Formula & Space group & Method & ΔH$_{f}$ [eV per atom] \\
\hline
CeHO & P4/nmm & r2SCAN & -2.37 \\